crystal	system	theory	remark	harmonic wavenumber for a supercell of 64 lattice sites with single-k-point sampling [1/cm]
InP	O–C complex (OP–CP), charge 0, Cs symmetry, local vibrational mode: the highest of 6, mainly a stretch of In-C	PBEsol at r²SCAN's lattice	the structure may be metastable in r2SCAN	559